{"formula": "Co substitutional at the W site of freestanding single-layer 2H-WS2", "xc": "HSE06", "remark": "such values missed their lab check", "(2−/−) double acceptor level above the valence band [eV]": 2.43, "(2−/−) double acceptor level below the conduction band [eV]": -0.06, "(-1/-2) transition level referenced to vacuum [eV]": -3.69}
{"formula": "monoclinic zirconium dioxide", "sg": "P21/c, monoclinic", "case": "(V(O) + V(O)) complex, ground-state configuration in each charge state", "xc": "HSE06", "remark": "its two charges lie on unlike sites or axes; not checked against measurements", "(−/0) acceptor level above the valence band [eV]": 4.76, "pressure coefficient of the (0/-1) charge transition level with respect to the valence band edge [meV/GPa]": -2, "pressure coefficient of E_C − ε(0/-1) [meV/GPa]": -2}
{"formula": "m-hafnia", "case": "Mo(i) defect, M_tot = 2 μ_B at q = +4, M_tot = 1 μ_B at q = +3", "xc": "r²SCAN", "remark": "the spin is unsure; an unsure charge correction; this method missed its lab check", "(3+/4+) transition level above the valence band [eV]": 1.29, "(3+/4+) transition level below the conduction band [eV]": 3.29}
{"formula": "one N atom replacing one O atom in a-Ga2O3", "case": "at the position of a host O atom formerly bound to Ga (1.86 Å), Ga (1.86 Å) and Ga (1.91 Å)", "xc": "HSE06", "remark": "a learned potential made the glass; not checked against measurements, and a related check on crystals missed; one site in one model; includes a lasting rearrangement of the glass", "(−/+) transition level above the valence band [eV]": 2.49}
{"formula": "ferroelectric lithium niobate", "case": "La(Nb) defect", "xc": "G0W0@r2SCAN + r2SCAN relaxation energies", "remark": "less sure for a partly filled d or f shell; an unsure finite-size correction; the host's gap is unsure; not converged with the cell's size; not checked against measurements", "(2+/4+) transition level above the valence band [eV]": 1.08}
{"formula": "4H-silicon carbide", "case": "Nb(C) defect, 2a site, CN = 4 (Si), d_avg = 1.89 Å", "xc": "G0W0@r2SCAN + r2SCAN relaxation energies", "remark": "less sure for a partly filled d or f shell; the host's gap may be too narrow; not converged with the cell's size; not checked against measurements", "(+/2+) double donor level above the valence band [eV]": 1.44}
{"formula": "gallium nitride", "case": "Mn(Ga) defect, M_tot = 2 μ_B at q = +2, M_tot = 3 μ_B at q = +1", "xc": "HISS", "remark": "this method missed its lab check", "(+/2+) double donor level above the valence band [eV]": 0.43, "(+/2+) double donor level below the conduction band [eV]": 3.63}
{"formula": "IGZO", "sg": "P2/m, monoclinic", "case": "Hg(Ga) defect, cation-ordered supercell, global-minimum configuration found per charge state", "xc": "DD-r2SCAN", "remark": "not checked against measurements", "(0/+) donor level above the valence band [eV]": 0.80, "pressure coefficient of the (+1/0) charge transition level with respect to the valence band edge [meV/GPa]": 0, "pressure coefficient of E_C − ε(+1/0) [meV/GPa]": 23}